When CoTcO4Br [P-1] is calculated with r2SCAN+U+rVV10, the field gradient Vzz (Co) is -7.82 ×10²¹ V/m², the field gradient's asymmetry (Co) is 0.51, the quadrupole coupling size (Co) is 79.4 MHz, the highest NQR line (Co) is 16.6 MHz, the field gradient Vzz (Tc) is -2.96 ×10²¹ V/m² and the field gradient's asymmetry (Tc) is 0.53.
When Pt [I4/mmm, No. 139] is calculated with r2SCAN meta-GGA, the mean Bader basin volume (Pt) is 15.5 Å³.
We ran r2SCAN+U on Rb7SmFe6O2(PO4)8 [P-1] (remark: 4f levels left out; 4f moments left out) and found that its gap slope with pressure is 33.1 meV/GPa, its computed gap slope with log volume is -1.67 eV, its computed least direct gap slope with log volume is -1.67 eV, its log moment slope with log volume is 0.00 and its hydrostatic bulk modulus is 50.5 GPa.
We ran r2SCAN meta-GGA on C2GaV4Zn [P-6m2, No. 187] and found that its mean Bader charge (V) is 1.21 e, its mean Bader charge (Zn) is -0.56 e, its mean Bader charge (Ga) is -0.65 e and its mean Bader charge (C) is -1.81 e.
When Ba5Sb2OS [P4/mmm] is calculated with r2SCAN+rVV10, the energy above hull is 69 meV/atom, the cohesive energy is 4.40 eV/atom, the density is 5.00 g/cm³ and the formation energy with spin-orbit coupling is -1.887 eV/atom.
We ran r2SCAN meta-GGA on ScIn(PO4)2 [I-4m2] and found that its formation energy is -2.69 eV/atom.
When Ba2DyO6Os [Fm-3m, No. 225] is calculated with r2SCAN meta-GGA, the volume is 14.7 Å³/atom.
When KOsCl2F6 [Pmmn] is calculated with HSE06 hybrid DFT, the computed least direct gap is 3.70 eV.
When Cu4HfMn [F-43m, No. 216] is calculated with r2SCAN meta-GGA, the interband ε2 (3 eV) is 13 and the interband ε2 (5 eV) is 7.1.
We ran r2SCAN meta-GGA on OTi6 [P-31m, No. 162] and found that its mean Bader charge (Ti) is 0.25 e and its mean Bader charge (O) is -1.50 e.
When ScHfRu2 [P4/mmm] is calculated with r2SCAN meta-GGA, the wavelength (dip in reflectance) is 450 nm and the reflectance (dip in reflectance) is 42 %.
We ran r2SCAN meta-GGA on AlBa2Cu [Amm2, No. 38] and found that its mean Bader basin volume (Ba) is 34.7 Å³, its mean Bader basin volume (Cu) is 36.4 Å³ and its mean Bader basin volume (Al) is 31.9 Å³.